DFT results

Formula & Space group & Case & expt. & Method & Computed band gap [eV] \\
\hline
ordered Sc0.5Al0.5N & C2/m & -1% [100] uniaxial strain & - & B3PW91 & 2.28 \\
Mg2SiO4 & P-3m1 & +1.5% biaxial strain in the (0001) plane & unstrained Mg2SiO4 (forsterite, Pnma): band gap = 8.4 eV (single crystal) & PBEsol+D3(BJ) & 4.68 \\
Au2CaMg & P4/mmm & shear strain of +3.6% between the [100] and [001] directions & - & LDA & 0.00 \\
BaTiF6 & R-3m & - & - & B3LYP & 6.82 \\
NaInSe2 & R3m & - & - & LDA & 0.98 \\
PdSnZr & P63mc & - & - & WC & 0.00 \\
ordered In0.5Ga2.5BP4 & R3m & - & - & HSE06 & 0.78 \\
TiSi3O8 & P-4 & on the lattice of GeSi3O8 & - & HISS & 7.50 \\
Au2CuFrS2 & C2/m & - & - & PBEsol & 1.15 \\
ordered In0.2Ga0.8P0.6Sb0.4 & R3m & +3% biaxial (0001) strain at constant perpendicular cell length & - & r²SCAN50 & 2.13 \\
ordered Cd0.5Zn1.5GeO4 & R-3m & - & - & HSE06 & 2.95 \\
HfRh4Ta3 & Cm & - & - & HSE06 & 0.00 \\
LaPdSi & P-6m2 & uniaxially strained by +2.4% along [1-100], zero transverse strain & - & HISS+SOC & 0.00 \\
BaPdO3 & P63mc & +2.4% uniaxial strain along [11-20], other dimensions held & - & GW (G0W0 from HSE06) & 3.93 \\
CuPdSc & I4mm & - & - & HSE06 & 0.00 \\
CrRh2 & Cmcm & - & - & LDA & 0.00 \\